Computed values

Task: estimate the optB88-vdW//r2SCAN+rVV10 result for (cyclopentadienyl)trimethoxohafnium adsorbed on TiN(100) (clean surface) (1.16 nm² supercell) (remark: not checked against measurements; crowded by its periodic images).
Answer: molecular adsorption energy (negative if bound) -3.16 eV

Task: estimate the optB88-vdW//r2SCAN+rVV10 result for (cyclopentadienyl)tris(dimethylamido)hafnium adsorbed on a full inhibitor layer of butylphosphonic acid (bound by BuPO3H2 → PC4H10O3* + ½ H2; 5.7 per nm²), less one molecule per cell, on bare Ru(0001) (1.57 nm² cell) (remark: not checked against measurements; the reference layer relaxed to a lower form).
Answer: molecular adsorption energy (negative if bound) -0.86 eV